DFT results

SiO2 on InGaZnO4 (both amorphous), Zn atom (bonded to 4 O at 1.88 to 2.08 Å; 2.0 Å from the defect's centre; 1.1 Å into the amorphous InGaZnO4 from the interface) at an O vacancy (charge +2; 2.2 Å into the amorphous InGaZnO4 from the interface) in a stack | HSE06 ΔSCF (remark: atoms' shifts narrowly missed their lab check; one small model of the interface; includes a wider rearrangement of the stack; an unsure alignment; the defect has rebonded away from its first site) | Zn 2p BE shift vs. the same atom without the defect 0.15 eV
amorphous GaZnO_x (Ga/Zn = 1/2), Zn atom (bonded to 5 O at 1.91 to 2.48 Å), defect-free, quenched sample 4 | LAK on r2SCAN geometries (remark: such values missed their lab check; a learned potential made the glass) | ⁶⁷Zn C_Q 34.4 MHz
Ir at the Cu(111)/bcc Ta(110) coincidence interface, one solute atom per 0.78 nm², matched at 14:10 surface cells, rotated by 10.2°, Ta strained by 3.1% and -2.7% | r²SCAN (remark: not checked against measurements; an idealized interface, with no sites tried inside the Ta; the conductor would break within itself first) | impurity segregation energy at the cleaved Ta surface with respect to a substitutional site in the Cu bulk (negative values favour segregation) -1.25 eV
the aqueous cleavage of the Si-Si bond of Si(OH)-Si across the dimer of a nine-atom cage cut from Si(100) and capped with H (a cluster model of silicon) by F⁻, 3 further explicit waters, etchant at 1 mol/L, associative path | ωB97M-V/SMD//B3LYP-D4 (remark: this method missed its lab check) | free energy of the Si–F bond-forming transition state TS1 relative to the isolated reactants at 25 °C 35.1 kJ mol⁻¹
AlN(10-10) with all Al on-top sites singly occupied by OH and all N on-top sites by H, band of the rock of CH3 bonded to N (the 2nd highest in wavenumber of 3 such; 3 modes per cell) at the reacting site after the step O-H* + Hf(NMe2)4 → O-Hf(NMe2)3* + HNMe2, 0.9 nm² cell | r2SCAN+rVV10 (remark: noisy force constants; the product may have lower forms) | harmonic wavenumber of the lowest mode in the band 1140 cm⁻¹ | harmonic wavenumber of the highest mode in the band 1150 cm⁻¹
atomic N on the ferromagnetic Ni(111) surface, 2.1 N atoms/nm², most stable site | rev-vdW-DF2 | height of N relative to the top atomic plane of the clean surface 1.09 angstrom | r(N–nearest Ni) 1.76 angstrom | Bader net atomic charge Q(N) -0.72 e | change in slab magnetic moment Δμ -1.5 μB
β-Si3N4(0001) with 6.0 NH2/nm² and 6.0 NH/nm², band of the free N-H stretch of hydrogen-bonded NH2 bonded to Si (the higher in wavenumber of 2 such; one mode per cell) at the reacting site after the step N-HfCl(NH2)2* + NH3 → N-Hf(NH2)3* + HCl (earlier: HfCl4 binds at N-H and loses Cl as HCl, then NH3 replaces the grafted group's Cl with NH2, releasing HCl (twice)), 1.5 nm² cell | r2SCAN+rVV10 (remark: such values missed their lab check in r2SCAN+rVV10; the product may have lower forms; rough for a hydrogen-bonded group) | ν_anh (Morse estimate) 3398 cm⁻¹
W_Zr substitutional defect in amorphous Cu50Zr50, mean over sites | RPBE on r2SCAN geometries (remark: not checked against measurements; a learned potential made the glass; only 1 site gave a value) | ΔE_sub, reference: bulk W, bulk Zr 1.33 eV